First-principles data

DFT (PBEsol) gives the (100) surface of beta-Ga2O3 (C2/m) (11.9 Å film) a VBM depth below vacuum of 7.07 eV.

HSE06@PBE gives the (010) facet of monoclinic SnGe2SeTe2 (Cm, No. 8) (4.2 Å thick) a calculated bandgap energy of 0.91 eV.